{"compound": "β-Si3N4", "space_group": "P63/m", "system": "O on N's site next to a vacancy of N, on the N site with 3 Si neighbours at a mean 1.73 Å and the N site with 3 Si neighbours at a mean 1.74 Å, net spin 0 μB at charge 0 and 1 μB at charge -1, in a metastable form at charge 0", "method": "HISS", "generalised configuration coordinate offset ΔQ between the 0 and -1 charge states [amu^½ Å]": 2.98, "max. atomic displacement, 0/-1 [Å]": 0.47}
{"compound": "zinc-blende SZn", "system": "sulfur-site vacancy (V_S), net magnetization 1 μB (q = +1), 0 μB (q = 0)", "method": "HISS", "remark": "one charge is never the lowest (negative U)", "generalised configuration coordinate offset ΔQ between the +1 and 0 charge states [amu^½ Å]": 9.79, "max. atomic displacement, +1/0 [Å]": 0.64}
{"compound": "α-quartz SiO2", "space_group": "P3221", "system": "C on O's site next to interstitial Li, net spin 1 μB at charge +2 and 2 μB at charge +1, in a metastable form at charge +2", "method": "DD-r2SCAN", "remark": "one charge is never the lowest (negative U); it has rearranged away from the named sites; the pair isn't bound at some charges", "generalised configuration coordinate offset ΔQ between the +2 and +1 charge states [amu^½ Å]": 5.73, "max. atomic displacement, +2/+1 [Å]": 1.74}
{"compound": "wurtzite GaN", "space_group": "P63mc, no. 186", "system": "aluminum-phosphorus pair (Al_Ga–P_N), net magnetization 1 μB (q = +1), 0 μB (q = 0)", "method": "r²SCAN", "remark": "the pair isn't bound at some charges; one charge would lose its carrier to a band; depends on the cell's size", "generalised configuration coordinate offset ΔQ between the +1 and 0 charge states [amu^½ Å]": 0.74, "max. atomic displacement, +1/0 [Å]": 0.04}
{"compound": "monoclinic HfO2", "space_group": "P21/c, no. 14", "system": "strontium-vacancy pair (Sr_Hf–V_O), O sublattice position coordinated by 3 Hf atoms, mean separation 2.08 Å, total spin magnetization 0 μB (charge state +2), 1 μB (charge state +1), metastable state of the +2 defect", "method": "DD-r2SCAN", "remark": "may be a broken-symmetry spin state; one charge is never the lowest (negative U)", "generalised configuration coordinate offset ΔQ between the +2 and +1 charge states [amu^½ Å]": 5.68, "max. atomic displacement, +2/+1 [Å]": 0.18}
{"compound": "HfO4Zr", "space_group": "Pc, no. 7", "system": "yttrium-vacancy pair (Y_Zr–V_O), 1Hf+2Zr-coordinated O site (mean 2.11 Å), net spin polarization 1 μB in the -2 charge state and 0 μB in the -3 charge state", "method": "r²SCAN", "remark": "one charge is never the lowest (negative U); the pair isn't bound at some charges", "generalised configuration coordinate offset ΔQ between the -2 and -3 charge states [amu^½ Å]": 3.92, "max. atomic displacement, -2/-3 [Å]": 0.35}
{"compound": "monoclinic Ga2O3", "system": "lithium-vacancy pair (Li_Ga–V_O), Ga site with 4 O neighbours at a mean 1.84 Å and O site with 3 Ga neighbours at a mean 1.91 Å, magnetic moment 2 μ_B at q = +2 and 1 μ_B at q = +1", "method": "r²SCAN", "remark": "one charge would lose its carrier to a band", "generalised configuration coordinate offset ΔQ between the +2 and +1 charge states [amu^½ Å]": 2.27, "max. atomic displacement, +2/+1 [Å]": 0.21}
{"compound": "4H-SiC", "space_group": "P63mc", "system": "Ge on Si's site next to S on C's site, on the hexagonal site of C and the hexagonal site of Si, net spin 0 μB at charge +2 and 1 μB at charge +1", "method": "HISS", "remark": "the pair isn't bound at some charges", "generalised configuration coordinate offset ΔQ between the +2 and +1 charge states [amu^½ Å]": 1.43, "max. atomic displacement, +2/+1 [Å]": 0.23}
{"compound": "hexagonal La2O3", "space_group": "P-3m1, no. 164", "system": "oxygen self-interstitial (O_i), μ_tot(q = 0) = 0 μB, μ_tot(q = -1) = 1 μB, q = 0 in a metastable atomic configuration", "method": "r²SCAN", "remark": "one charge is never the lowest (negative U)", "generalised configuration coordinate offset ΔQ between the 0 and -1 charge states [amu^½ Å]": 6.12, "max. atomic displacement, 0/-1 [Å]": 0.90}
{"compound": "sapphire (Al2O3)", "system": "germanium-vacancy pair (Ge_Al–V_O), net magnetization 0 μB (q = +1), 1 μB (q = 0)", "method": "HSE", "generalised configuration coordinate offset ΔQ between the +1 and 0 charge states [amu^½ Å]": 1.50, "max. atomic displacement, +1/0 [Å]": 0.15}
{"compound": "B4 OZn", "system": "tellurium-on-oxygen substitution (Te_O), net magnetization 0 μB (q = +6), 1 μB (q = +5)", "method": "HISS", "remark": "the same atoms are lower as another defect; it has rearranged away from the named sites; one charge is never the lowest (negative U); an unsure charge correction", "generalised configuration coordinate offset ΔQ between the +6 and +5 charge states [amu^½ Å]": 14.20, "max. atomic displacement, +6/+5 [Å]": 0.97}
{"compound": "O interstitial near the SiO2/Si3N4 interface", "system": "z = 1.5 Å into a-Si3N4 (z = 0 at interface 2), nearest bonded atoms 3 Si at q = +2 and 2 Si at q = -2", "method": "HSE", "remark": "one site in one model; a metastable level; the defect moves or rebonds away from this site; its depth differs with its charge; this method missed its lab check; includes rebonding", "mass-weighted structural difference between the equilibrium geometries in charge states 0 and -1 [amu^½ Å]": 17.0}
{"compound": "wurtzite AlN", "space_group": "P63mc, no. 186", "system": "iridium-on-aluminum substitution (Ir_Al), net magnetization 0 μB (q = +2), 1 μB (q = +1)", "method": "HSE", "generalised configuration coordinate offset ΔQ between the +2 and +1 charge states [amu^½ Å]": 1.39, "max. atomic displacement, +2/+1 [Å]": 0.13}
{"compound": "interstitial H near the SiO2/4H-SiC interfaces on both polar faces (model 3)", "system": "5.0 Å into the amorphous SiO2 from interface 1, the Si face, (0001), of 4H-SiC against SiO2, bonded to 1 O at charge +1, bonded to 1 Si at charge -1", "method": "HSE", "remark": "one site in one model; this method missed its lab check; includes rebonding", "mass-weighted structural difference between the equilibrium geometries in charge states +1 and -1 [amu^½ Å]": 9.5}
{"compound": "InGaZnO4", "space_group": "P2/m", "system": "Li on Zn's site next to interstitial F, with its cations ordered, net spin 1 μB at charge -1 and 0 μB at charge -2", "method": "HSE", "remark": "the pair isn't bound at some charges", "generalised configuration coordinate offset ΔQ between the -1 and -2 charge states [amu^½ Å]": 3.92, "max. atomic displacement, -1/-2 [Å]": 0.48}
{"compound": "diamond cubic Si", "space_group": "Fd-3m", "system": "Ge on Si's site next to interstitial C, net spin 1 μB at charge +1 and 0 μB at charge 0", "method": "r²SCAN", "generalised configuration coordinate offset ΔQ between the +1 and 0 charge states [amu^½ Å]": 0.82, "max. atomic displacement, +1/0 [Å]": 0.07}
{"compound": "H_i point defect near the interface of a-Y2O3 on a-SiO2", "system": "host a-SiO2, depth from interface 1: 3.9 Å, bonded neighbors: 1 O at q = +1, 1 Si at q = -1", "method": "HSE", "remark": "one site in one model; a metastable level; this method missed its lab check; includes rebonding", "mass-weighted structural difference between the equilibrium geometries in charge states +1 and 0 [amu^½ Å]": 4.9}
{"compound": "nitrogen on the oxygen site near the interface of a-HfO2 on a-In3GaZn2O8", "system": "a-In3GaZn2O8 side, 6.4 Å from interface 1, local coordination 1 Ga + 2 In + 1 Zn", "method": "HSE", "remark": "one site in one model; the glass itself may hold the carrier; includes a wider rearrangement of the stack; this method missed its lab check; includes rebonding", "mass-weighted structural difference between the equilibrium geometries in charge states +2 and -1 [amu^½ Å]": 17.7}
{"compound": "bixbyite O3Sc2", "system": "oxygen-site vacancy (V_O), net magnetization 0 μB (q = +2), 1 μB (q = +1)", "method": "DD-r2SCAN", "generalised configuration coordinate offset ΔQ between the +2 and +1 charge states [amu^½ Å]": 2.02, "max. atomic displacement, +2/+1 [Å]": 0.15}
{"compound": "sphalerite-type CdTe", "system": "cadmium-site vacancy (V_Cd), net magnetization 0 μB (q = 0), 1 μB (q = -1)", "method": "HSE", "remark": "one charge is never the lowest (negative U)", "generalised configuration coordinate offset ΔQ between the 0 and -1 charge states [amu^½ Å]": 19.38, "max. atomic displacement, 0/-1 [Å]": 0.95}
{"compound": "anatase O2Ti", "system": "cobalt-on-titanium substitution (Co_Ti), μ_tot(q = +2) = 3 μB, μ_tot(q = +1) = 2 μB, q = +2 in a metastable atomic configuration", "method": "DD-r2SCAN", "remark": "the same atoms are lower as another defect", "generalised configuration coordinate offset ΔQ between the +2 and +1 charge states [amu^½ Å]": 2.29, "max. atomic displacement, +2/+1 [Å]": 0.18}
{"compound": "baddeleyite (O2Zr)", "system": "strontium-on-zirconium substitution (Sr_Zr), net magnetization 1 μB (q = -1), 0 μB (q = -2)", "method": "HISS", "remark": "one charge is never the lowest (negative U)", "generalised configuration coordinate offset ΔQ between the -1 and -2 charge states [amu^½ Å]": 2.93, "max. atomic displacement, -1/-2 [Å]": 0.29}
{"compound": "zircon-type O4SiZr", "system": "oxygen-site vacancy (V_O), μ_tot(q = -1) = 1 μB, μ_tot(q = -2) = 0 μB, q = -1 in a metastable atomic configuration", "method": "DD-r2SCAN", "remark": "the spin is unsure; a lower electronic state was found", "generalised configuration coordinate offset ΔQ between the -1 and -2 charge states [amu^½ Å]": 2.71, "max. atomic displacement, -1/-2 [Å]": 0.25}
{"compound": "tetragonal SrTiO3", "space_group": "I4/mcm", "system": "Ru on Ti's site, net spin 2 μB at charge +2 and 3 μB at charge +1", "method": "r²SCAN", "remark": "depends on the cell's size; may include a distortion of the host itself", "generalised configuration coordinate offset ΔQ between the +2 and +1 charge states [amu^½ Å]": 1.38, "max. atomic displacement, +2/+1 [Å]": 0.06}
{"compound": "α-quartz GeO2", "space_group": "P3121", "system": "Al on Ge's site, net spin 1 μB at charge 0 and 0 μB at charge -1", "method": "HISS", "generalised configuration coordinate offset ΔQ between the 0 and -1 charge states [amu^½ Å]": 2.77, "max. atomic displacement, 0/-1 [Å]": 0.20}
{"compound": "cubic O3Y2", "space_group": "Ia-3, no. 206", "system": "zirconium-on-yttrium substitution (Zr_Y), Y sublattice position coordinated by 6 O atoms, mean separation 2.28 Å, total spin magnetization 1 μB (charge state 0), 0 μB (charge state -1), metastable state of the 0 defect", "method": "r²SCAN", "generalised configuration coordinate offset ΔQ between the 0 and -1 charge states [amu^½ Å]": 2.80, "max. atomic displacement, 0/-1 [Å]": 0.23}
{"compound": "O_i point defect near the interface of a-HfO2 on a-In2O3", "system": "d = 0.3 Å from interface 2 into a-HfO2, first shell: 1 Hf / 2 O (charge +2), 3 Hf (charge -2)", "method": "HSE", "remark": "one site in one model; the glass itself may hold the carrier; this method missed its lab check; includes rebonding", "mass-weighted structural difference between the equilibrium geometries in charge states +2 and 0 [amu^½ Å]": 16.6}
{"compound": "bixbyite In2O3", "space_group": "Ia-3, no. 206", "system": "carbon-on-oxygen substitution (C_O), μ_tot(q = +5) = 1 μB, μ_tot(q = +4) = 0 μB, q = +4 in a metastable atomic configuration", "method": "DD-r2SCAN", "remark": "it has rearranged away from the named sites; one charge is never the lowest (negative U); the same atoms are lower as another defect; an unsure charge correction", "generalised configuration coordinate offset ΔQ between the +5 and +4 charge states [amu^½ Å]": 4.15, "max. atomic displacement, +5/+4 [Å]": 0.29}
{"compound": "O_i point defect near the interface of a-Al2O3 on a-InGa3Zn2O8", "system": "d = 2.4 Å from interface 1 into a-Al2O3, first shell: 3 Al / 1 O (charge 0), 4 Al (charge -2)", "method": "HSE", "remark": "one site in one model; this method missed its lab check; includes rebonding", "mass-weighted structural difference between the equilibrium geometries in charge states 0 and -2 [amu^½ Å]": 18.2}
{"compound": "B1 MgO", "system": "gold-on-magnesium substitution (Au_Mg), net magnetization 1 μB (q = 0), 0 μB (q = -1)", "method": "HISS", "generalised configuration coordinate offset ΔQ between the 0 and -1 charge states [amu^½ Å]": 1.74, "max. atomic displacement, 0/-1 [Å]": 0.15}